Simulation summary

Calculations on Pt10LiPdAg4 (Cmmm) with r2SCAN meta-GGA yield an alloy formation enthalpy from the I4/mmm parent compounds Pt5PdAg2 and Pt5LiAg2 of -5.129 meV/atom.